crystal & space group & system & method & remark & result \\
\hline
tetragonal CsGaO$_2$ & P4/mmm & at the lattice parameters of TlGaO$_2$ & DFT-LDA & - & density of states within about 0.2 eV of the Fermi level 0.231 states/eV per atom; mean Fermi velocity 3.081 10⁵ m/s \\
tetragonal molybdenum monoboride & I4$_1$/amd & - & GGA-PBE & - & density of states within about 0.2 eV of the Fermi level 0.340 states/eV per atom \\
ZnIn2 & I4/mcm & - & GGA-PBE & - & density of states within about 0.2 eV of the Fermi level 0.393 states/eV per atom \\
tetragonal Fe$_3$CoMnNi & P4mm & [001], [110] shear strain component = +1.2% & optB88-vdW & doubtful & density of states within about 0.2 eV of the Fermi level 1.229 states/eV per atom; spin polarisation near the Fermi level 14.67 %; largest spin moment on one atom 2.119 μB \\
orthorhombic Hf$_3$Zr$_4$Sn & Pmm2 & uniaxial ε_[001] = +4.5%, ε$_⊥$ = 0 & GGA-PBE & - & density of states within about 0.2 eV of the Fermi level 1.015 states/eV per atom; energy relative to the unstrained cell 20.47 meV/atom; uniaxial stress, positive in tension 6.080 GPa \\
rhombohedral Pb$_2$Si$_3$C$_3$Sn$_2$ & R3m & under 8 GPa pressure & r²SCAN & - & density of states within about 0.2 eV of the Fermi level 0.254 states/eV per atom \\
AlB3Sb4 & P-6m2 & - & DFT-LDA & - & density of states within about 0.2 eV of the Fermi level 0.291 states/eV per atom \\
B20 chromium monosilicide & - & - & DFT-LDA & - & density of states within about 0.2 eV of the Fermi level 1.051 states/eV per atom \\
cubic LiPt & Pm-3m & - & GGA-PBE & - & density of states within about 0.2 eV of the Fermi level 0.357 states/eV per atom \\
monoclinic Pt$_2$Ni$_2$GeSi$_3$ & Pm & - & revPBE & - & density of states within about 0.2 eV of the Fermi level 0.270 states/eV per atom \\
MnFeCo6 & P4/mmm & - & WC & - & density of states within about 0.2 eV of the Fermi level 1.550 states/eV per atom; spin polarisation near the Fermi level -13.19 %; largest spin moment on one atom 2.514 μB \\
cubic trizinc diantimonide & Pn-3m & - & PBE+D4 & doubtful & density of states within about 0.2 eV of the Fermi level 0.259 states/eV per atom \\